First-principles data

Within r²SCAN+rVV10, 1T-PtS2 monolayer, free-standing, with one top-side S point vacancy and one Pb atom (at the first-order saddle point of the penetration path) is found to have a m_Hirshfeld(Pb) of 0.00 Bohr magnetons and a net spin moment of 0.0 Bohr magnetons.
Pb single atom + V_Se(top) + V_Se(bottom), nearest pair, in free-standing 1T-HfSe2 monolayer (at the first-order saddle point of the penetration path) was studied in r²SCAN+rVV10 (remark: the spin state depends on the k-mesh), where its m_Hirshfeld(Pb) equals 0.00 Bohr magnetons and its net spin moment equals 2 Bohr magnetons.